Computed values

Task: estimate the DFT (PBEsol) result for ScTaB4 (Immm, orthorhombic).
Answer: volume 9.2 Å³/atom